Calculations on Rb2As3 (space group Fmmm) with Boltzmann equation in r2SCAN+rVV10 yield a r2SCAN BTE mode-averaged phonon linewidth normalized by frequency at 300 K of 18.36 %. Calculations on Mg2MnF6 (space group P4_2/mnm) (temperature: 300) with Boltzmann equation in r2SCAN+U yield a mean fractional phonon linewidth ⟨Γ/ω⟩ at T = 300 K from r²SCAN+U of 1.8 % and a coherence fraction κ_C/κ_L at 300 K (r2SCAN+U, BTE) of 7.67 %. Calculations on AgZnCl3 (space group C2/c) with r2SCAN+rVV10 yield a D_calc of 3.98 g/cm^3, a formation energy ΔE_cp relative to the most competing phases of 15 meV/atom and an atomization energy per atom of 2.87 eV atom⁻¹. With HSE, we obtain for skutterudite Rh2Ge3Se3 a calculated energy band gap of 0.97 eV. Calculations on Ag6BiF12 (space group R-3) with r²SCAN yield an atomic volume of 15.5 Å³ per atom. Calculations on Ga4SnO8 (space group C2/m) with r²SCAN yield a magnetic moment per atom of 0.00 μ_B/atom. Calculations on CdInPS (space group R3m) with strained cells' levels (r2SCAN, without spin-orbit coupling) yield a deformation potential E_def of the valence band of 2.4 eV. With r2SCAN+rVV10, we obtain for the (11-1) facet of Ba2GeP2 (space group P2_1/c) an ionization energy of 2.95 eV. With r2SCAN+rVV10, we obtain for Ag2CdSiTe4 (space group I-4) a static dielectric constant κ of 11.2. With r²SCAN, we obtain for perovskite GdCrO3 an integrated intensity of the strongest infrared band of 725 km/mol per formula unit, a total integrated infrared absorption intensity per unit volume of 83.39 km/mol per Å³, a strongest IR peak intensity normalized to the sum of all IR intensities of 16 % and an ω_max(Γ) without LO-TO splitting of 704 cm^-1. Calculations on ZnTeO4 (space group P2/c) with HSE yield a calculated energy band gap of 2.73 eV. Calculations on the (001) facet of PbIn2S4 (space group Pnma) with r2SCAN+rVV10 yield a surface energy per unit area of 0.59 J m⁻². Calculations on LaCuSb2 (space group P4/nmm) with r²SCAN yield a D_calc of 7.37 g/cm^3, a formation energy ΔE_cp relative to the most competing phases of -12 meV/atom, an atomization energy per atom of 4.06 eV atom⁻¹ and a N(E_F) of 0.37 per eV per atom. With r²SCAN, we obtain for the (301) facet of FeNi8 (space group I4/mmm) a surface energy per unit area of 2.22 J m⁻². Calculations on sulvanite Cu3NbTe4 with r2SCAN+rVV10 yield a minimum optical phonon frequency at q = 0 of 65 cm^-1 and a frequency of the highest optical mode at the Γ point (LO–TO splitting included) of 266 cm^-1. With strained cells' stresses (r2SCAN), we obtain for SrIn2N2 (space group R-3m) a longitudinal elastic modulus (AMSET input) of 180 GPa.